Computed values

We ran r2SCAN on Ca₃Ga₄ (space group Immm) and found that its electrical resistivity due to phonon scattering at 300 K along the least resistive direction is 30.00 uOhm cm.